Calculated properties

Task: estimate the optB88-vdW//rev-vdW-DF2 result for the reaction Ru(CH2CHCH2)2(cod)* → Ru(CH2CHCH2)(CH2CHCH)(cod)* + H* on Ru(0001) precovered with 7.5 CO per nm² (1.59 nm² cell, cod: 1,5-cyclooctadiene) (remark: the same calculation in rev-vdW-DF2 missed its lab check on clean surfaces' barriers; the clean surface's value is doubtful).
Answer: energy of the transition state less that on the clean surface, both relative to the gas 0.25 eV

Task: estimate the rev-vdW-DF2 result for the reaction Mo((CH3)3CN)2(N(CH3)2)2* → Mo((CH3)3CN)2(CH3NCH2)(N(CH3)2)* + H* on Mo(321) precovered with 1.8 (CH3)3CN per nm² (1.67 nm² cell) (remark: this method missed its lab check on clean surfaces' barriers; the clean surface's value is doubtful).
Answer: energy of the transition state less that on the clean surface, both relative to the gas 1.14 eV